Calculated properties

| crystal | system | method | remark | segregation energy at the most favourable site relative to the corresponding bulk CoSi₂ site, negative if bound [eV] |
|---|---|---|---|---|
| Al substituting for Co at the Σ5 (310)[001] symmetric tilt grain boundary in fluorite CoSi2 | 1.12 solute atoms per nm² | DFT (PBEsol) | not checked against measurements; a lower structure may exist | -2.19 |